## Au3In4Sb2 [P3m1, No. 156], substitutional Ni impurity at the Au site (next to 7 In and 1 Sb), 1 in 12
BEEF-vdW results
remark: doubtful: it includes the strain energy of another functional's geometry
ΔE_sub: -0.04 eV